{"formula": "AlN(10-10), with one OH on each top Al and one H on each top N", "case": "etch step *NH + HCl(g) → Cl (held as an anion, near the surface but with no covalent bond to it) + *NH-H (HCl splitting its H-Cl bond), 0.93 nm² cell", "xc": "RPBE//r2SCAN+rVV10", "remark": "not checked against measurements; other bonds change too; the surface is metastable, as it has a lower form", "E_rxn (product minus isolated reactants) [eV]": -0.15}
{"formula": "the reaction Al(C2H5)Cl2* → AlCl2* + C2H5* on Al-terminated D023-ZrAl3(110)", "xc": "optB88-vdW//rev-vdW-DF2", "remark": "this method puts whole depositions too far uphill", "ΔE_r (each adsorbed species calculated separately) [eV]": 0.32}
{"formula": "the reaction H2* → 2 H* on Al-terminated RuAl(100) precovered with 14.9 Al per nm²", "case": "1.07 nm² cell", "xc": "optB88-vdW//rev-vdW-DF2", "remark": "not checked against measurements; the layer is metastable", "ΔE_r (each adsorbed species calculated separately) [eV]": -0.28}
{"formula": "Ru(10-10) at a terrace loading of 1.1 Br/nm²", "case": "etch step *Ru + *Br → RuBr(g) (the Ru is an adatom, and takes Br from the terrace), 0.92 nm² cell", "xc": "r2SCAN+rVV10", "remark": "not checked against measurements; another form of the site takes a further ligand with no barrier; its electronic state is in doubt; r2SCAN+rVV10's magnetism here may be an artefact", "E_rxn to the adsorbed product state [eV]": -0.13}
{"formula": "*NHN → *NH + *N over Pt(111)", "xc": "optB88-vdW//rev-vdW-DF2", "remark": "not checked against measurements", "ΔE_r (each adsorbed species calculated separately) [eV]": -0.59}
{"formula": "the reaction SiCH3* + H* → CH4* + Si* on Si-terminated Mo5Si3(110)", "xc": "rev-vdW-DF2", "remark": "not checked against measurements", "ΔE_r (each adsorbed species calculated separately) [eV]": 0.83}
{"formula": "reaction Ni(Me-amd)* + H* → Ni* + HMe-amd* on Al-terminated Ni2Al3(10-11)", "case": "HMe-amd: N,N'-dimethylacetamidine, Me-amd: N,N'-dimethylacetamidinate", "xc": "optB88-vdW//rev-vdW-DF2", "remark": "this method puts whole depositions too far uphill", "ΔE_r (each adsorbed species calculated separately) [eV]": 0.34}
{"formula": "clean Si(111)-(2×2) with adatoms", "case": "reaction P(SiH3)3(g) → P(SiH3)2* + SiH3* (dissociative adsorption; P(SiH3)2 goes to the Si adatom and SiH3 to the Si rest atom) at an adatom and the nearest rest atom (bare Si and bare Si), 1.54 nm² cell", "xc": "r2SCAN+rVV10", "remark": "not checked against measurements", "energy change on going from the separated reactants to the product [eV]": -2.43}
{"formula": "reaction Cu(CF2C(O)CHC(CF3)O)(cod)* → Cu(CF2C(O)CHC(CF3)O)* + cod* on Al/Cu-terminated η2-CuAl(001) (axes b < c < a)", "case": "cod: 1,5-cyclooctadiene", "xc": "r2SCAN+rVV10//rev-vdW-DF2", "remark": "this method puts whole depositions too far uphill", "ΔE_r (each adsorbed species calculated separately) [eV]": -0.25}
{"formula": "glassy ZrO2", "case": "reaction Zr-O + CH3OH → Zr-OCH3 + H-O of one molecule with one Zr-O bond, at one 2.02 Å bond picked for a low transition state, with the attacked Zr bonded to 6 O, and the leaving O to 3 Zr at angles of 130° and 132° to the bond", "xc": "r2SCAN on r2SCAN+rVV10 geometries", "remark": "the same calculation in r2SCAN+rVV10 missed its lab check on reaction energies; a learned potential made the glass; other bonds change too; the search is unsure in glasses with a metal; the attacked bond doesn't fully break", "reaction energy relative to the gas-phase molecule and the pristine glass (negative = exothermic) [eV]": 0.82}
{"formula": "the reaction Si3H8* → SiH3SiHSiH3* + H* on Si-terminated tetragonal MoSi2(112) precovered with 3.6 (Cp) per nm²", "case": "1.65 nm² cell", "xc": "rev-vdW-DF2", "remark": "not checked against measurements; the layer rearranges into a higher form than its reference, and a lower one may exist; the search may have missed a lower arrangement of the layer", "ΔE_r (each adsorbed species calculated separately) [eV]": 0.30}
{"formula": "GaN(0001) with 75% of the surface Ga atoms terminated by OH and 25% by H2O", "case": "etch step *Ga + *OH + HF(g) + HF(g) → *Ga-F + HF(g) + H2O(g) (HF turning OH into H2O, with a second HF as the proton's relay), 1.05 nm² cell", "xc": "rev-vdW-DF2//r2SCAN+rVV10", "remark": "not checked against measurements; the polar slab has an unscreened field; the surface is metastable, as it has a lower form", "overall reaction energy, separated reactants to separated products [eV]": -0.26, "ΔE (separated reactants → separated products, best site) [eV]": -0.33, "E(adsorbed products) − E(separated reactants) [eV]": -1.10, "desorption energy (E_des) of both product molecules [eV]": 0.84}
{"formula": "reaction of adsorbed NiCl2 with adsorbed Al to form adsorbed AlCl and adsorbed NiCl on the Al-terminated (100) facet of NiAl", "xc": "rev-vdW-DF2", "remark": "this method puts whole depositions too far uphill", "ΔE_r (each adsorbed species calculated separately) [eV]": 0.16}
{"formula": "cyclo[C(CH3)(SiH2)CHCHCHCH]* splitting into cyclo[C(CH3)(SiH)CHCHCHCH]* and H* on Si-terminated HfSi(210) (lattice axes b < c < a)", "xc": "r2SCAN+rVV10//rev-vdW-DF2", "remark": "not checked against measurements", "ΔE_r (each adsorbed species calculated separately) [eV]": 0.02}
{"formula": "bare α-quartz SiO2(0001), closed by siloxane bridges", "case": "reaction NH3 → NH2* + H* (dissociative adsorption), 1.44 nm² cell", "xc": "rev-vdW-DF2//r2SCAN+rVV10", "remark": "not checked against measurements; another bond may react more easily; may be largely strain", "relative energy of the product (non-interacting reactants taken as zero) [eV]": 1.62}
{"formula": "reaction Ir(MeCp)* → Ir(cyclo[C(CH2)CHCHCHCH])* + H* on Ir(100)", "xc": "r2SCAN+rVV10//rev-vdW-DF2", "remark": "this method puts whole depositions too far uphill; an adsorbate's ring lies on the surface, and has nearly left its metal", "ΔE_r (each adsorbed species calculated separately) [eV]": -0.66}
{"formula": "glassy InGaZnO4", "case": "reaction Zn-O + H2S → Zn-SH + H-O of one molecule with one Zn-O bond, mean over 3 typical bonds", "xc": "r2SCAN on r2SCAN+rVV10 geometries", "remark": "the same calculation in r2SCAN+rVV10 missed its lab check on reaction energies; a learned potential made the glass; the search is unsure in glasses with a metal; many such bonds gave no path; at some sites it includes a lasting rearrangement of the glass", "reaction energy relative to the gas-phase molecule and the pristine glass (negative = exothermic) [eV]": 1.93}
{"formula": "F-terminated Si0.5Ge0.5(100)-(2×1) with one F per dimer atom", "case": "etch step H(g) → H (on the site's neighbour Si), with the surface's Si-Si parted (the first reaction of H• near the Si-Si back bond of (*Ge)(*GeF)(*Si)SiF), near the site: one Si that starts bonded to Si at 2.35, Si at 2.36, Si at 2.37 and Ge at 2.40 Å, 1.22 nm² cell", "xc": "RPBE//r2SCAN+rVV10", "remark": "not checked against measurements; one random arrangement of the alloy", "E_rxn (product minus isolated reactants) [eV]": -0.88}
{"formula": "the reaction CH2CNCCH2* → CH2CNCCH* + H* on Co/Si-terminated CoSi2(110)", "xc": "rev-vdW-DF2", "remark": "not checked against measurements", "ΔE_r (each adsorbed species calculated separately) [eV]": 0.51}
{"formula": "bare Co(0001)", "case": "reaction OMe* + H* → MeOH (ligand's removal by adsorbed hydrogen; following MeOH → OMe* + H*), 0.84 nm² cell", "xc": "rev-vdW-DF2//r2SCAN+rVV10", "remark": "not checked against measurements", "reaction energy including product desorption [eV]": 1.31, "reaction energy ΔE before by-product desorption, products adsorbed [eV]": 0.75, "energy needed to release the adsorbed product into the gas phase [eV]": 0.56}
{"formula": "the reaction Rh(chd)* → Rh(cyclo[CH2CHCHCHCHCH])* + H* on Rh(100)", "case": "chd: 1,3-cyclohexadiene", "xc": "r2SCAN+rVV10//rev-vdW-DF2", "remark": "this method puts whole depositions too far uphill; a bond is so stretched that an adsorbate may be little more than its pieces", "ΔE_r (each adsorbed species calculated separately) [eV]": -0.71}
{"formula": "SiH3CH3* dissociating to SiH2CH3* + H* on Ni/Si-terminated NiSi(111) at 1.9 Me-amd/nm²", "case": "1.54 nm² cell, Me-amd: N,N'-dimethylacetamidinate", "xc": "optB88-vdW//rev-vdW-DF2", "remark": "not checked against measurements; the layer rearranges into a higher form than its reference, and a lower one may exist; the search may have missed a lower arrangement of the layer", "ΔE_r (each adsorbed species calculated separately) [eV]": -0.92}
{"formula": "hydroxylated m-HfO2(-111) (2.3 terminal OH nm⁻², 2.3 bridging OH nm⁻²)", "case": "reaction O-H* + InCp → O-In* + CpH (first ligand exchange), 1.31 nm² cell", "xc": "r2SCAN+rVV10", "remark": "not checked against measurements; other bonds change too", "overall reaction energy ΔE (isolated reactants → isolated products) [eV]": -0.03, "energy change on going from infinitely separated reactants to surface-bound products, before any desorb [eV]": -0.61, "energy change on desorption of the product molecule (adsorbed → gas) [eV]": 0.58}
{"formula": "surface reaction CH3CH2I_ads → CH2CH2I_ads + H_ads on Mo(110) with 8.9 × 10¹⁴ cm⁻² of preadsorbed Cl", "case": "1.12 nm² cell", "xc": "rev-vdW-DF2", "remark": "not checked against measurements; the layer rearranges into a higher form than its reference, and a lower one may exist", "ΔE_r (each adsorbed species calculated separately) [eV]": 1.21}
{"formula": "*CHCHCHCHCCH → *CHCCHCHCHC + *H over Cu(111)", "xc": "optB88-vdW//rev-vdW-DF2", "remark": "not checked against measurements", "ΔE_r (each adsorbed species calculated separately) [eV]": -0.07}
{"formula": "a-Si2N2O (1.7 NH2 nm⁻², 3.4 OH nm⁻², 3.4 NH nm⁻²)", "case": "etch step (*O)SiF3 + HCl(g) → *OH + SiClF3(g) (HCl breaking the last Si-O back bond; once the site has reacted with 2 HF; the site also has a dative bond to *NH2), at the Si that starts bonded to F at 1.64, F at 1.64, F at 1.67, N at 1.75 and O at 1.77 Å, whose 1.77 Å bond breaks, 1.18 nm² cell", "xc": "RPBE//r2SCAN+rVV10", "remark": "not checked against measurements; its edge-sharing tetrahedra may be unusually reactive; one patch of a glass that a learned potential made; one site of one small amorphous model; the by-product is still bonded; the reference surface relaxed to a lower form; the surface is metastable, as it has a lower form", "final-state energy relative to the separated reactants (products still adsorbed) [eV]": 0.60}
{"formula": "glassy Hf2Si2O5N2", "case": "reaction Si-N + HCl → Si-Cl + H-N of one molecule with one Si-N bond, at one 1.72 Å bond picked as typical, with the attacked Si bonded to 2 O and 2 N, and the leaving N to 3 Si at angles of 109° and 128° to the bond", "xc": "PBE0-D3(BJ) on r2SCAN+rVV10 geometries", "remark": "the same calculation in r2SCAN+rVV10 missed its lab check on reaction energies; a learned potential made the glass; other bonds change too; the search is unsure in glasses with a metal; the attacked bond doesn't fully break", "reaction energy relative to the gas-phase molecule and the pristine glass (negative = exothermic) [eV]": 0.60}
{"formula": "amorphous SiOₓ with x = 1.75 (modelled as Si40O70)", "case": "reaction Si-Si + HBr → Si-Br + H-Si of one molecule with one Si-Si bond, at one 2.35 Å bond picked as typical, with the attacked Si bonded to 3 O and 1 Si, and the leaving Si to 3 O and 1 Si at angles of 106°, 109° and 117° to the bond", "xc": "r2SCAN+rVV10", "remark": "this method missed its lab check on reaction energies; the glass is a bond-switching model; other bonds change too", "reaction energy relative to the gas-phase molecule and the pristine glass (negative = exothermic) [eV]": 0.91}
{"formula": "glassy SrTiO3", "case": "reaction Ti-O + HCl → Ti-Cl + H-O of one molecule with one Ti-O bond, mean over 3 typical bonds", "xc": "r2SCAN+rVV10", "remark": "this method missed its lab check on reaction energies; a learned potential made the glass; the search is unsure in glasses with a metal; at some sites the attacked bond doesn't fully break; at some sites it includes a lasting rearrangement of the glass", "reaction energy relative to the gas-phase molecule and the pristine glass (negative = exothermic) [eV]": 0.04}
{"formula": "clean GaAs(110)", "case": "etch step (*AsH)(*F)GaF2 → the surface without it + GaF3(g) (GaF3 leaving; once the site has reacted with 3 HF), 1.35 nm² cell", "xc": "rev-vdW-DF2//r2SCAN+rVV10", "remark": "not checked against measurements", "energy change on reaction to the separated products [eV]": 1.68, "energy required to desorb the volatile reaction product [eV]": 1.66}
{"formula": "glassy La2Hf2O7", "case": "reaction Hf-O + NH3 → Hf-NH2 + H-O of one molecule with one Hf-O bond, lowest found in a search over such bonds", "xc": "r2SCAN on r2SCAN+rVV10 geometries", "remark": "the same calculation in r2SCAN+rVV10 missed its lab check on reaction energies; a learned potential made the glass; the search is unsure in glasses with a metal; the attacked bond doesn't fully break", "reaction energy relative to the gas-phase molecule and the pristine glass (negative = exothermic) [eV]": 0.31}
{"formula": "glassy La2Si2O7", "case": "reaction La-O + HCl → La-Cl + H-O of one molecule with one La-O bond, mean over 3 typical bonds", "xc": "PBE0-D3(BJ) on r2SCAN+rVV10 geometries", "remark": "the same calculation in r2SCAN+rVV10 missed its lab check on reaction energies; a learned potential made the glass; the search is unsure in glasses with a metal; at some sites the attacked bond doesn't fully break; at some sites it includes a lasting rearrangement of the glass", "reaction energy relative to the gas-phase molecule and the pristine glass (negative = exothermic) [eV]": -0.15}